DFT results

one-shot HSE06 on r²SCAN+rVV10 orbitals and geometries predicts that a free-standing (011) film of 8 cation layers cut from monoclinic (P21/c) Hf0.5Zr0.5O2 (Hf and Zr in alternate planes, in-plane lattice relaxed, with areas as cut, bare) (remark: not checked against measurements; the k-mesh can miss a band edge) has an electron affinity from the bulk CBM, averaged over both surfaces of 1.71 eV. r²SCAN+rVV10 gives a shorted capacitor of polar (Pca21) Hf0.5Zr0.5O2 (001) on W(110) and under Mo(110) (8 cation planes thick, ordered alloy, bcc W and bcc Mo strained to fit the film, abrupt single-domain model, polarization counted from cubic fluorite, polarized away from the top interface) (remark: not checked against measurements; sensitive to the k-mesh) an electric displacement D at the film center of 58.4 μC cm⁻². CCSD(T)//ωB97X-D3(BJ) predicts that I⁻ production by DEA to gas-phase MoClI with MoCl as the neutral fragment (remark: not checked against measurements) has a thermochemical threshold Eth(0 K) of -0.31 eV. HSE06 predicts that a Se dopant on a C site (Se_C) in 4H-SiC (at a hexagonal (h) C lattice site, total spin moment 1 μB in the +1 charge state and 0 μB in the 0 charge state) (remark: such barriers missed their lab check, and real ones can be far lower) has a Marcus barrier for electron capture in charge state +1 of 0.00 eV and a classical barrier for hole capture at charge state 0 (configuration-coordinate diagram) of 2.23 eV.